Al4TaTi (010) (Amm2), 5.8 Å film by optB88-vdW → workfunction 4.6 eV
fcc copper (110), 6.3 Å film by PBEsol+D3(BJ) → workfunction 4.5 eV [expt.: work function 4.48 eV (fcc, single crystal, (110) face, photoemission)]